Calculated properties

* In-Zn-O in the amorphous phase (In:Zn at. ratio 1:5), Zn atom (bonded to 4 O; 3.37 Å from the defect) at an O vacancy (charge 0; the missing O was bonded to 1 In and 3 Zn; nearest metals Zn at 1.7 Å, Zn at 1.9 Å, Zn at 2.0 Å, In at 2.6 Å and Zn at 3.1 Å): LAK on r2SCAN geometries (remark: such values missed their lab check; a learned potential made the glass; it may ionize in a larger cell) zinc-67 quadrupolar coupling C_Q -7.6 MHz
* Mn substituting for Si at the (113) twin boundary in C54 TiSi2, one solute atom per 0.72 nm², with a the shortest axis and c the longest: RPBE (remark: not checked against measurements; the fracture surfaces are metastable; may depend strongly on the coverage) free-surface minus interface segregation energy per solute atom (Rice-Wang, negative = embrittling), with the most stable site on either fracture surface 0.59 eV
* alpha-Al2O3 (R-3c, no. 167), (V_O + F_O) complex, net spin 0 μB at charge +1 and 1 μB at charge 0, in a metastable form at charge +1: r²SCAN (remark: such values missed their lab check) E_rel (q = +1, from the q = 0 geometry) 1.68 eV, Huang–Rhys factor S for relaxation in charge state +1 from the geometry of charge state 0 38, effective harmonic phonon energy of the q = +1 potential energy curve in the +1/0 configuration coordinate diagram 37 meV, effective harmonic phonon energy of the q = 0 potential energy curve in the +1/0 configuration coordinate diagram 42 meV, emission FWHM at 0 K for hole capture in charge state 0 0.69 eV
* NH3 on ethylbenzene-modified Mo(321) (1.2 ethylbenzene molecules nm⁻²), 1.67 nm² cell, PhEt: ethylbenzene: optB88-vdW//rev-vdW-DF2 (remark: the same calculation in rev-vdW-DF2 missed its lab check on clean surfaces; the clean surface's cell may differ in width) coverage-induced change in adsorption energy from the clean surface (positive if weaker) 0.16 eV
* the gas-phase dissociative electron attachment e⁻ + PCl2(hmds) → PCl2⁻ + hmds, hmds: bis(trimethylsilyl)amido: r2SCAN-D4//ωB97X-D3(BJ) (remark: not checked against measurements) 0 K thermochemical limit for the reaction 1.92 eV
* clean m-HfO2(001), Cl atom (bonded to Zr, and to Hf of the surface; one of 2 alike) of intact adsorbed ZrCl4, coverage 0.95 per nm²: PBEsol ΔSCF on r2SCAN+rVV10 geometries (remark: not checked against measurements; the surface is metastable, as it has a lower form; partly dissociated, with a bond stretched by over 18%; a bond of the surface opens) Cl 2p3/2 XPS chemical shift referenced to the Cl atom bonded to Zr in the free ZrCl4 molecule -1.83 eV
* Ir-atom interstitial in amorphous SiCN:H film material with hydrogen concentration of 21 at.%, mean over cells' lowest sites: r²SCAN (remark: not checked against measurements; the glass is a bond-switching model; the guest binds to a flaw of the glass in some cells; an electronic state is unsure; inside a band) (+3/+2) defect level above the top of the valence band -0.21 eV, (+2/+1) defect level above the top of the valence band -0.17 eV
* bare amorphous InGaZnO4, recoil ejection of Ga from the surface, kick along the outward normal to the Ga atom, which has 4 Ga-O bonds to the surface and lies 1.28 Å below the highest atom, 1.16 nm² cell at 0 K, one trajectory after a recoil of 14.85 eV: r2SCAN molecular dynamics (remark: a learned potential made the glass) height gained by the gallium atom after 8.45 fs 0.53 Å, height gained by the gallium atom after 17.68 fs 1.07 Å, height gained by the gallium atom after 26.18 fs 1.51 Å, height gained by the gallium atom after 37.6 fs 2.04 Å, height gained by the gallium atom after 50.47 fs 2.58 Å, height gained by the gallium atom after 62.11 fs 3.02 Å
* [Cr(H2O)6]³⁺(aq) + I⁻(aq) ⇌ [CrI(H2O)5]²⁺(aq) + H2O: ωB97M-V/SMD//B3LYP-D4 with no outer waters (remark: this method missed its lab check; the method's mean absolute error on like measurements is 9.3 log units) log10 of the complex formation constant at 25 °C 3.4, ΔG°_rxn(25 °C) -19.6 kJ mol⁻¹
* insertion reaction AlH(CH3)2 + GeH2 → AlH(GeH2CH3)(CH3) in the gas phase: PW6B95-D3(BJ)//ωB97X-D3(BJ) enthalpy change from reactants to products at 298 K -159.4 kJ mol⁻¹
* clean cobalt (0001) surface, ordered monolayer of the carboxylic acid C7HF5O2 (R-COOH → RCOO* + ½ H2, R = pentafluorophenyl), 2.72 molecules per nm², 1 per cell: BEEF-vdW on rev-vdW-DF2 geometries (remark: not checked against measurements; uncertain by about 0.2 μB) adsorption-induced change in the spin magnetic moment of the ferromagnetic slab 0.0 μB per molecule
* a-In–Ga–Zn–O with cation ratio In:Ga:Zn = 1:4:1, O atom (bonded to 3 Ga; 3.14 Å from the defect) at interstitial H (charge +1; as a hydroxyl; nearest metals Ga at 2.3 Å, Ga at 2.4 Å, Zn at 2.5 Å, Zn at 2.6 Å and Ga at 3.1 Å): r²SCAN (remark: such values missed their lab check; a learned potential made the glass) oxygen-17 quadrupolar coupling C_Q 5.91 MHz, asymmetry parameter of the nuclear quadrupole interaction 0.56
* NbC (Fm-3m), Si migration by the vacancy mechanism, on Nb's site, paired with a vacancy of Nb: r²SCAN (remark: not checked against measurements) impurity–vacancy binding energy (positive if attractive) 0.13 eV
* interface-adjacent O vacancy for o-HfO2(100) on a-SiO2, 4.6 Å into the amorphous SiO2 from interface 2, at a site bonded to 2 Si: r²SCAN (remark: one site in one model; shallow levels aren't counted) stable charge state (E_F at VBM of orthorhombic HfO2) 2 e, most stable charge state for E_F at the conduction band minimum of orthorhombic HfO2 0.00 e
* In-Ga-O in the amorphous phase (In:Ga at. ratio 3:1), O atom (bonded to 3 In and 1 Ga; 3.44 Å from the defect) at interstitial H (charge -1; as H on metal; nearest metals Ga at 1.7 Å, In at 2.0 Å, Ga at 2.6 Å, In at 3.6 Å and Ga at 3.7 Å): HSE06 on r2SCAN geometries (remark: such values missed their lab check; a learned potential made the glass; usually not the lowest form at this charge) oxygen-17 quadrupolar coupling C_Q 2.75 MHz
* a free-standing (100) film of 6 cation layers cut from polar orthorhombic (Pca21) ZrO2, polar axis c, 1×2 cell, bare, doped with 1 La for Zr and 1 F for O per 51 Å² cell, dopants in the second cation layer: PBEsol on r2SCAN+rVV10 geometries (remark: not checked against measurements) solution energy of La taking up hexagonal La2O3 and HF and giving off monoclinic ZrO2 and H2O -0.923 eV per La, dopant-induced shift in the vacuum-level step ΔE_vac (dopant side minus far side) 0.49 eV
* AlN with 33.3% cation-site Y doping in the layered-hexagonal (h-BN-type) phase, layers held planar, clamped to the wurtzite phase's (0001) plane at -2% biaxial strain, one quasi-random Al32Y16N48 cell: r2SCAN+rVV10 (remark: not checked against measurements) unit-cell parameter a 3.279 Å, unit-cell dimension along the c axis 5.190 Å
* Zr(N(CH3)2)2Cp adsorbed on Al-terminated D023-ZrAl3(110): rev-vdW-DF2 shortest Zr-Al distance (adsorbate Zr, surface Al) 2.98 Å, shortest N-Al distance (adsorbate N, surface Al) 1.96 Å, longest zirconium-nitrogen bond length in the adsorbate 2.42 Å, longest carbon-nitrogen bond length in the adsorbate 1.48 Å, longest zirconium-carbon bond length in the adsorbate 2.54 Å, r_max(C–C), adsorbate-internal bonds 1.42 Å
* amorphous In-Ga oxide (In:Ga = 1:2), Ga atom (with a share of the trapped electrons; neighbours O at 1.84, 1.92 and 1.99 Å; nearest metal In at 2.58 Å; 4.33 Å from the defect) at interstitial H (charge -1; as a hydroxyl; nearest metals Ga at 2.4 Å, In at 2.7 Å, Ga at 2.8 Å, Ga at 3.1 Å and Ga at 3.2 Å): r²SCAN (remark: such values missed their lab check; a learned potential made the glass; metals trap two of the electrons, and in HSE06 such forms are almost never as stable as charge +1; includes a lasting rearrangement of the glass; the sign means little, as η is near 1) nuclear quadrupole coupling constant C_Q of ⁷¹Ga 27.2 MHz, asymmetry parameter of the nuclear quadrupole interaction 0.85
* gas-phase ion-pair formation e⁻ + BCl2(dmae) → BCl(dmae)⁺ + Cl⁻ + e⁻, dmae: 2-dimethylaminoethoxo: CCSD(T)//ωB97X-D3(BJ) (remark: not checked against measurements) 0 K thermochemical limit for the reaction 5.91 eV
* amorphous Ta2O5 with 4.7 OH per nm², reaction O-AlMe(OiPr)* + H2O → O-Al(OH)(OiPr)* + CH4 (co-reactant's ligand exchange; following O-H* + AlMe2(OiPr) → O-AlMe(OiPr)* + CH4; the grafted Al is bonded to one O and one OH of the surface), 1.27 nm² cell: r2SCAN+rVV10 (remark: one patch of a glass that a learned potential made) ZPE(TS) − ZPE(adsorbed state) -0.11 eV, ΔZPE of the transition state relative to the separated reactants -0.01 eV, zero-point vibrational contribution to ΔE_ads in the pre-reaction state 0.10 eV, ΔZPE of reaction (separated reactants → separated products) 0.04 eV
* pristine (111) facet of bixbyite-phase Y2O3, etch step *YCl + HCl(g) → *YCl-Cl + H (on 1 O) (HCl splitting its H-Cl bond; once the site has reacted with 1 HCl), 1.94 nm² cell: r2SCAN+rVV10 vibrational zero-point correction to ΔE_ads of the unreacted molecule 0.04 eV, zero-point energy difference, product minus isolated reactants 0.14 eV
* amorphous phase of MgSiO3, reaction Mg-O + H2 → Mg-H + H-O of one molecule with one Mg-O bond, at one 2.01 Å bond picked for a low transition state, with the attacked Mg bonded to 4 O, and the leaving O to 1 Si and 3 Mg at angles of 88°, 91° and 122° to the bond, in the product: r2SCAN+rVV10 (remark: a learned potential made the glass; other bonds change too) net Bader charge of the magnesium atom under attack 1.68 e, atoms-in-molecules (AIM) net charge of the leaving oxygen -1.52 e, AIM charge on the attacking hydrogen atom from the reactant molecule -0.76 e, Bader effective charge of the H atom that undergoes transfer 0.64 e
* In-Ga-O in the amorphous phase (In:Ga at. ratio 1:5), O atom (bonded to 3 Ga; 3.23 Å from the defect) at an O vacancy (charge 0; the missing O was bonded to 3 Ga; nearest metals Ga at 1.5 Å, Ga at 1.5 Å, Ga at 3.4 Å, Ga at 3.7 Å and Ga at 3.7 Å): HSE06 on r2SCAN geometries (remark: such values missed their lab check; a learned potential made the glass; includes a lasting rearrangement of the glass) oxygen-17 quadrupolar coupling C_Q 5.97 MHz